Simulation summary

Crystal; Symmetry; Theory; Result
CuFeMnS₃; Cm; r2SCAN; "ρ 3.94 g/cc; E_hull (compound itself excluded from the hull) 23 meV/atom; E_coh 4.15 eV atom⁻¹"
Co₂Li₂S₅Sn; C2; r2SCAN; magnetic moment 0.00 μB/atom
CEuO₃; R-3c; r²SCAN+U, with Eu²⁺ and U = 5 eV; r2SCAN+U bandgap with 4f electrons treated as valence 2.96 eV
Br₂Se₁₁; C2; r²SCAN+rVV10; cell volume per atom 28.0 Å^3/atom